DFT results

DFT (r2SCAN) run on monoclinic barium bismuth oxyborate (BaBiBO₄) [C2/m, #12], (110) slab, 9.5-Å-thick slab finished: ionization potential (IP) = 5.4 eV
hybrid DFT (HSE06) run on RbCaSb, (100) film, about 11 Å thick, with Ba for the outermost Ca finished: ionization potential (IP) = 2.7 eV
N12 run on tetragonal Li₂RaSiS₄ (100) surface [I-42m, #121], 9.9-Å-thick slab finished: ionization potential (IP) = 5.6 eV
HISS run on tetragonal NaAg₂Cl₃ (100) surface [I4/mmm, #139], 9.7-Å-thick slab finished: ionization potential (IP) = 6.8 eV
DFT-PBEsol run on monoclinic La₂MnNiO₆ (010) surface [P2₁/c, #14], 10.8-Å-thick slab finished: ionization potential (IP) = 4.9 eV
DFT-PBEsol run on monoclinic ordered Sn₀.₅Ge₀.₂₅Si₀.₂₅ (001) surface [P2₁/m, #11], H-terminated 7.0 Å slab finished: ionization potential (IP) = 4.7 eV
DFT-PBEsol run on rhombohedral HgSbAs (11-20) surface [R3m, #160], 9.7-Å-thick slab finished: ionization potential (IP) = 4.3 eV
r2SCAN+D3(BJ)-ATM run on Li4OBr2 [I4/mmm], (100) surface, 9.7 Å film finished: ionization potential (IP) = 5.9 eV
WC run on MgCdHgS3, (010) film, about 8 Å thick ({100} on the underlying tetragonal axes), with Te for the outermost S finished: ionization potential (IP) = 4.8 eV
hybrid DFT (HSE06) run on cubic BNbO₄ (110) surface [F-43m, #216], 8.1-Å-thick slab finished: ionization potential (IP) = 6.8 eV
DFT (r2SCAN) run on monoclinic BaAs₃ (010) surface [P2₁/c, #14], 7.8-Å-thick slab finished: ionization potential (IP) = 3.9 eV
DFT (r2SCAN) run on rhombohedral ordered AlP₀.₂Sb₀.₈ (11-20) surface [R3m, #160], 4.3-Å-thick slab finished: ionization potential (IP) = 5.5 eV
r2SCAN+rVV10+SOC run on orthorhombic CsCuSe (100) surface [Cmcm, #63], 8.2-Å-thick slab finished: ionization potential (IP) = 2.9 eV
DFT (r2SCAN) run on Pb3Zn2S2Te3 [Cm], (010) surface, 8.2 Å film finished: ionization potential (IP) = 5.0 eV
DFT (r2SCAN) run on trigonal K₂CuCoH₆ (11-20) surface [P-3m1, #164], 8.3-Å-thick slab finished: ionization potential (IP) = 3.2 eV
r2SCAN+rVV10 run on orthorhombic AgCoF₄ (010) surface [Cmmm, #65], 7.2-Å-thick slab (remark: not the ground state) finished: ionization potential (IP) = 7.6 eV